First-principles data

r2SCAN meta-GGA predicts that SmPd2Ga2 (I4/mmm) has a N_5d(E_F) of Sm in states/(eV·Sm atom) of 0.98, a N_4d(E_F) of Pd in states/(eV·Pd atom) of 0.44, a N_4s(E_F) of Ga in states/(eV·Ga atom) of 0.043 and a N_4p(E_F) of Ga in states/(eV·Ga atom) of 0.58.